t-HfO₂(100) with a Ta₃B₂(110) overlayer by r2SCAN+rVV10 (remark: this method failed a lab check: work of separation) -> ideal work of separation 2.21 J m⁻²
cubic germanium telluride (100) with a sodium(100) overlayer by r2SCAN+rVV10 (remark: this method failed a lab check: work of separation) -> ideal work of separation 0.685 J m⁻²
P63/mmc Nb4AlC3(0001) on P-3m1 ZrTe2(0001) by r2SCAN+rVV10 -> ideal work of separation 1.77 J m⁻², smallest cross-interface atomic separation 2.77 Å, contact potential difference -0.337 eV
thorium(111) with a rhodium(111) overlayer by r2SCAN+rVV10 -> ideal work of separation 4.98 J m⁻², smallest cross-interface atomic separation 2.47 Å, contact potential difference 1.61 eV
magnesium phosphide (100) with a molybdenum disilicide (001) overlayer, coincidence cell 2 by r2SCAN+rVV10 (remark: this method failed a lab check: work of separation) -> ideal work of separation 1.80 J m⁻²
Ca₄Bi₂O(001) with a HgCdTe₂(001) [zincblende (100)] overlayer by r2SCAN+rVV10 -> ideal work of separation 0.650 J m⁻², smallest cross-interface atomic separation 3.03 Å, interface dipole barrier 0.916 eV
Fm-3m Ag(111) on P42/mnm TaO2(100) by r2SCAN+rVV10 -> ideal work of separation 0.684 J m⁻², smallest cross-interface atomic separation 2.48 Å, contact potential difference 0.224 eV
Tl(0001) on C-ended W2C(110) (ζ-Fe2N structure) by r2SCAN+rVV10 -> ideal work of separation 1.38 J m⁻², metal–substrate work of adhesion Wa (not exceeding 2σ_metal) 0.938 J m⁻², contact angle 0 deg, film–substrate separation 2.25 Å
interface between molybdenum(110) and potassium bromide (001) (rock salt type) by r2SCAN+rVV10 (remark: this method failed a lab check: a work of adhesion's change between two substrates) -> ideal work of separation 0.470 J m⁻², metal–substrate work of adhesion Wa (not exceeding 2σ_metal) 0.471 J m⁻², contact angle 149 deg
Pmn21 Cu3PSe4(010) on P-3m1 HfS2(0001) by r2SCAN+rVV10 -> ideal work of separation 0.283 J m⁻², smallest cross-interface atomic separation 2.35 Å, interface dipole barrier -0.514 eV
LiPd(101̄0) with a tungsten monoboride (001) overlayer by r2SCAN+rVV10 -> ideal work of separation 3.48 J m⁻², smallest cross-interface atomic separation 2.04 Å, contact potential difference 0.103 eV
TaNi₂(001) with a silver(100) overlayer, coincidence cell 3 by r2SCAN+rVV10 -> ideal work of separation 2.88 J m⁻², smallest cross-interface atomic separation 2.45 Å, contact potential difference -0.971 eV
P21/c Ca3WO6(10-1) on Fd-3m ZnCr2O4(110) by r2SCAN+rVV10 -> ideal work of separation 2.73 J m⁻², smallest cross-interface atomic separation 1.88 Å, interface dipole barrier -1.24 eV
K₂HgO₂(001) with a calcium sulfide (100) overlayer, coincidence cell 2 by r2SCAN+rVV10 -> ideal work of separation 0.306 J m⁻², smallest cross-interface atomic separation 2.26 Å, interface dipole barrier 1.46 eV
Fddd TiSi2(111) on Pm-3m KMgF3(100) by r2SCAN+rVV10 (remark: this method failed a lab check: work of separation) -> ideal work of separation 0.317 J m⁻²
lithium peroxide (0001) with a hexagonal carbon(0001) overlayer by r2SCAN+rVV10 (remark: this method failed a lab check: work of separation) -> ideal work of separation 0.430 J m⁻²